According to r²SCAN, zinc blende BP has an elastic modulus c11 of 361 GPa, an elastic modulus c12 of 73.5 GPa and an elastic modulus c44 of 197 GPa. As measured, it has a C11 of 315 GPa (293 K), a C12 of 100 GPa (zincblende, 298 K, Brillouin scattering) and a C44 of 160 GPa (293 K).
At the r²SCAN level, Sc2Pd5Cu (space group #55) shows an ε″ (interband, 3 eV) of 15 and an ε″ (interband, 5 eV) of 7.7.